First-principles data

Q: What does HSE06 give for Ir on In's site in bixbyite In2O3 (space group Ia-3) (S6-symmetric In site, charge +1, 1 unpaired electron)?
A: The distance between Ir and its 4 nearest O neighbours is 2.01 angstrom, the stretching force constant between iridium and each of its 4 nearest oxygen atoms is 9.0 eV/Å², the 5th to 6th shortest Ir–O interatomic distance is 2.07 angstrom and the Ir–O stretching force constant for the 5th to 6th nearest O atoms is 8.6 eV/Å².